Simulation summary

We ran PBEsol on a mercury atom occupying an indium lattice site (site 2 of 2) in In2YCsCl6 (R3, rhombohedral) (sublattice concentration 1/6) and found that its cell parameter a is 7.688 Å, its c-axis lattice parameter is 19.89 Å, its mean dopant–neighbour distance over the 6 closest atoms is 3.050 Å and its ΔV_atom/V_atom is -1.394 %.